Simulation summary

Q: What does DFT (r2SCAN) give for Ge segregated at the Σ3 (112)[1-10] symmetric tilt grain boundary in fcc Rh (one solute per 0.71 nm² of boundary area) (remark: not checked against measurements)?
A: The E(solute at its as-cleaved free-surface site) − E(solute on a substitutional site in bulk Rh) is -0.97 eV.

Task: estimate the DFT (r2SCAN) result for Ru at the coincidence interface of Rh(111) with Ta-terminated WC-type TaN(0001) (one solute atom per 1.00 nm², matched at 16:13 surface cells, rotated by 13.9°, TaN strained by 1.5% and 1.5%) (remark: not checked against measurements; an idealized interface, with no sites tried inside the TaN; the host has moments that may be an artifact; the conductor would break within itself first).
Answer: ΔE_seg (free surface) for a solute moving from a bulk Rh substitutional site onto the TaN fracture surface, negative if bound -0.50 eV

Task: estimate the DFT (r2SCAN) result for zinc at the coincidence-lattice interface of rhodium (111) with the nitrogen-terminated (111) face of TiN (areal solute density 1/1.00 nm⁻², commensurate 16:13 surface cells, θ = 13.9°, ε(TiN) = -0.4%, -0.4%) (remark: not checked against measurements; an idealized interface, with no sites tried inside the TiN; the host has moments that may be an artifact).
Answer: ΔE_seg (free surface) for a solute moving from a bulk Rh substitutional site onto the TiN fracture surface, negative if bound 0.03 eV